First-principles data

[r²SCAN+SOC] YNb2B6 (P6/mmm), (10-10) surface, 14.1 Å film (remark: doubtful: it includes the strain energy of another functional's geometry): specific surface energy = 3.68 J/m²
[PBEsol] Ti6PtTe2 (P-62m, no. 189): mean density of states in a window of roughly ±0.2 eV centred on E_F = 0.745 states/eV per atom, Voigt–Reuss–Hill shear modulus = 57.66 GPa, aggregate Young's modulus Y (VRH) = 151.6 GPa, C11 = 220.3 GPa, C12 = 113.4 GPa, C13 = 93.98 GPa
[PBEsol] MgRh2Al (P4/mmm, no. 123), point defect Cd(Mg), substitution level 1/8: mean density of states in a window of roughly ±0.4 eV centred on E_F = 0.327 states/eV per atom
[r²SCAN+D3(BJ)] Pt3S2Se2Te2 (P3m1, no. 156): mean density of states in a window of roughly ±0.4 eV centred on E_F = 0.304 states/eV per atom
[r2SCAN] ScAl2N3 (Cm), C substituting for N (site 2 of 6), 16.7% C: unit cell dimension a = 11.84 Å, lattice parameter b = 3.196 Å, unit-cell edge length c = 7.852 Å, ⟨d_NN⟩ (dopant site, 4-fold coordination) = 2.077 Å, ΔV_atom/V_atom = 3.156 %
[r²SCAN+rVV10] MgZn2Sn5O8 (Pmm2, no. 25): average nearest-neighbor distance around Zn (CN = 4) = 1.984 Å
[PET-OMat-S (machine-learned potential)] Ag7Cu (P-1, no. 2), point defect Cu(Ag)^{×} (site 1 of 4), copper-rich, 24 atoms/cell: formation energy = 0.35 eV
[PBE0] Cr2TiO4 (C2/c): calculated largest spacing between adjacent energy levels near the Fermi level = 3.699 eV, calculated highest occupied to lowest unoccupied eigenvalue gap = 3.699 eV, maximum atom-resolved spin moment = 3.174 Bohr magnetons
[HSE06] Rh2Sb (Pnma, no. 62), point defect Sb(Rh)^{×} (site 2 of 2), rhodium-rich, 24 atoms/cell (remark: doubtful: it includes the strain energy of another functional's geometry): formation energy = 4.29 eV
[HSE06] Zr4Co (Ibam, no. 72), (010) surface, slab thickness = 12.6 Å: mean density of states in a window of roughly ±0.2 eV centred on E_F = 0.732 states/eV per atom
[optB86b-vdW] Ru2IrCo2 (R3m, no. 160), point defect Au(Co) (next to 6 Co and 6 Ru), 25% Au doping (remark: doubtful): total spin magnetic moment of the cell = 2.97 Bohr magnetons
[PBEsol] Ag2AuGaF6 (C2/m, no. 12): electron band mass = 1.06 mₑ
[rVV10] ZrSeTe (Cm, no. 8), point defect Cl(Te) (site 1 of 4), substitution level 1/12: mean density of states in a window of roughly ±0.4 eV centred on E_F = 0.325 states/eV per atom
[HSE06] CoNiCu2 (R3m), (11-20) surface, 6.2 Å film: calculated VBM–CBM gap = 0.00 eV
[HSE06] trirutile MgBi2O6, Bi-site Ir, on 1 of 8 sublattice sites: ΔE_sub = 0.45 eV
[DD-RSH-CAM] CuAlSTe (Cc), Se substituting for Te, 1 in 10: calculated largest spacing between adjacent energy levels near the Fermi level = 2.889 eV, calculated highest occupied to lowest unoccupied eigenvalue gap = 2.889 eV
[r²SCAN+SOC] Yb2CN2O2 (P-3m1, no. 164): mean density of states in a window of roughly ±0.4 eV centred on E_F = 2.492 states/eV per atom
[EAM (force field)] Fe5CoPd2Pt2 (Pmm2, no. 25): shear sound speed (polycrystalline) = 2.028 km/s, Debye characteristic temperature from elastic data = 291.7 K
[BEEF-vdW] FeNi3P2 (C2/c, no. 15) (remark: doubtful: it includes the strain energy of another functional's geometry): formation energy = -0.45 eV atom⁻¹
[MS-B86bl] Ba2SrPd9 (C2/m, no. 12), point defect Ba(i)^{×}, simulation box of 36 atoms: mean density of states in a window of roughly ±0.4 eV centred on E_F = 0.580 states/eV per atom
[PBEsol] YNi2In (R-3m, no. 166), (11-20) surface, slab thickness = 4.4 Å: mean density of states in a window of roughly ±0.2 eV centred on E_F = 0.590 states/eV per atom
[r2SCAN] TiPt7 (C2/m), Zr substituting for Ti, 1 in 4: unit cell dimension a = 5.567 Å, lattice parameter b = 5.566 Å, unit-cell edge length c = 8.397 Å, ⟨d_NN⟩ (dopant site, 12-fold coordination) = 2.791 Å, ΔV_atom/V_atom = 1.083 %
[HSE06+D3(BJ)] Sb3AsTe3 (C2/m, no. 12), point defect Vac(Sb)^{×} (site 1 of 3), simulation box of 42 atoms: mean density of states in a window of roughly ±0.4 eV centred on E_F = 0.175 states/eV per atom
[optB88-vdW] Zr3Mo3N4 (R32), neutral N interstitial, 40-atom cell: mean density of states in a window of roughly ±0.4 eV centred on E_F = 0.502 states/eV per atom
[HSE06] Ga3AlBAs5 (Cm, no. 8), point defect Fe(Ga) (site 2 of 3), substitution level 1/15: calculated largest spacing between adjacent energy levels near the Fermi level = 0.950 eV, calculated highest occupied to lowest unoccupied eigenvalue gap = 0.950 eV, total spin magnetic moment of the cell = 5 Bohr magnetons, maximum atom-resolved spin moment = 3.696 Bohr magnetons
[PBE0] calcium tungsten oxide (CaWO4) (C2/c, no. 15), point defect Mn(W), substitution level 1/4: calculated highest occupied to lowest unoccupied eigenvalue gap = 2.964 eV, total spin magnetic moment of the cell = 1 Bohr magnetons, maximum atom-resolved spin moment = 0.961 Bohr magnetons
[HISS] FeIr2Pd (R3m, no. 160), (11-20) surface, slab thickness = 5.4 Å: mean density of states in a window of roughly ±0.2 eV centred on E_F = 0.364 states/eV per atom, spin polarisation in the vicinity of the Fermi level = 25.36 %, maximum atom-resolved spin moment = 3.557 Bohr magnetons
[HISS] bismuth(III) telluride (Bi2Te3) (R3m, no. 160), nanosheet, 1L: ionization energy = 5.87 eV; vs measured: Bi2Te3 (R-3m): ionisation energy 5.3 eV (photoemission threshold)
[rVV10] SnSSe (C2/m, no. 12), nanosheet, 1L: ionization energy = 6.30 eV
[PBEsol] Fe2PtCo4Ni2 (C2/m, no. 12): density ρ = 10.90 g/cm^3, avg. NN distance r_NN = 2.423 Å, unit cell dimension a = 7.952 Å, lattice parameter b = 3.576 Å, unit-cell edge length c = 7.452 Å, conventional unit-cell parameter β = 108.5 degrees
[SG4] Ag3Cu2 (R-3m), Pt substituting for Ag (next to 12 Ag), 1 in 21: ΔE_sub = -0.08 eV
[PBEsol] Ag2ClF2 (Fddd, no. 70), point defect Te(Cl), substitution level 1/6: mean density of states in a window of roughly ±0.4 eV centred on E_F = 0.480 states/eV per atom